## PtIrMn₂(001) surface (space group C2/m, #12), 4.3 Å film
r2SCAN meta-GGA results
remark: not the ground state
net magnetization: 2.1 Bohr magnetons per atom

## α-hafnium nitride chloride, ultrathin sheet, 1 layer
DFT-LDA results
CBM depth below vacuum: 4.3 eV

## lithium zinc germanate (Li₂ZnGeO₄) (space group C2/m, #12), (010) surface, 7.3 Å film
PBE+D3 results
CBM depth below vacuum: 3.4 eV

## Sn₂F₃I(110) surface (space group Cmcm, #63), 8.1 Å film
DFT (PBEsol) results
γ_surf: 0.2 J m-2

## AlSc₂YN₄ (space group Cmmm, #65)
DFT (PBE) results
Debye temperature ΘD from the average sound velocity: 745.8 K

## TaNbC₂ (space group P4/mmm, #123), point defect Pb_Ta, 1 in 8
PET-OMat-S (machine-learned potential) results
substitution energy E_sub: 7.7 eV

## Ru₄NbTaTi₂ (space group P4/mmm, #123), neutral point defect Va_Nb, 32-atom cell
DFT (PBE) results
average outward displacement of the defect's nearest neighbors: -0.007 Å
maximum host-atom displacement: 0.096 Å

## InScN₂(110) surface (space group P4/mmm, #123), 11.4 Å film
HSEsol results
CBM depth below vacuum: 3.4 eV

## TiZrSeTe₃ (space group Pm, #6), point defect Sb_Te (site 3 of 6), 16.7% Sb
PBE+D3(BJ) results
a: 6.414 Å
unit-cell edge length b: 3.704 Å
lattice constant c: 12.78 Å
average nearest-neighbor distance at the 3-coordinate dopant site: 2.888 Å
lattice volume change on a per-atom basis: -2.013 %

## tungsten trisulfide (WS₃) (space group P4/ncc, #130), ultrathin sheet, 1 layer
r²SCAN+D3(BJ) results
cleaving energy: 0.4 J m-2

## Sn₂Ge₂Se₅S₃, ultrathin sheet
HSE06@PBE results
theoretical Eg: 1.0 eV

## 2H-tungsten ditelluride (space group P6₃/mmc, #194), ultrathin sheet, 3 layers
r²SCAN+rVV10 results
cleaving energy: 0.4 J m-2

## hafnium nitride (HfN) (space group P6₃/mmc, #194), neutral point defect Va_N, 36-atom cell
DFT (PBEsol) results
average outward displacement of the defect's nearest neighbors: 0.026 Å
maximum host-atom displacement: 0.071 Å

## NbW2MoS8 (space group P-6m2), neutral S vacancy (site 2 of 4), 36-atom cell, from the pure elements
SevenNet-l3i5 (machine-learned potential) results
remark: doubtful: it includes the strain energy of another functional's geometry
E_f: 1.4 eV

## RuNiGe2 (space group P21), (001) surface, 9.5 Å film
r2SCAN meta-GGA results
DOS within ~0.2 eV of EF: 0.526 states/eV per atom

## MnP-type nickel germanide(010) surface, 5.1 Å film
WC results
E_vac − EF: 4.4 eV

## AlGaInAs₃(010) surface (space group Imm2, #44), 10.4 Å film
DFT (PBE) results
CBM depth below vacuum: 4.2 eV

## Ni₂GeSi(100) surface (space group Pmn2₁, #31), 6.8 Å film
SevenNet-l3i5 (machine-learned potential) results
γ_surf: 1.4 J m-2

## Cd2SnO4 (space group Pbam), (010) surface, 5.0 Å film
DFT (PBEsol) results
ionisation energy: 5.7 eV

## Al₅Co, slab cut parallel to the (001) plane, about 13 Å thick ({111} on the underlying cubic axes)
DFT (PBEsol) results
DOS within ~0.2 eV of EF: 0.539 states/eV per atom

## Ge3Si3N8 (space group C2), neutral Si vacancy (site 1 of 2), 28-atom cell, from the pure elements
DFT (PBEsol) results
E_f: 10.5 eV

## MnLaSi₂(001) surface (space group Cmcm, #63), 6.0 Å film
RPBE results
net magnetization: 0.7 Bohr magnetons per atom

## silver orthoborate (Ag₃BO₃) (space group R3̄c, #167), point defect Hg_Ag, 1 in 12
DFT (PBE) results
a: 10.04 Å
average nearest-neighbor distance at the 2-coordinate dopant site: 2.465 Å
lattice volume change on a per-atom basis: 1.371 %

## phenacite-type germanium nitride, neutral point defect Geᵢ, 28-atom cell
DFT (PBE) results
remark: doubtful: the moment doesn't fit the electron count, so bands are partly filled on this k-mesh
total magnetization of the cell: 0.815 μB
largest on-site spin moment: 0.268 μB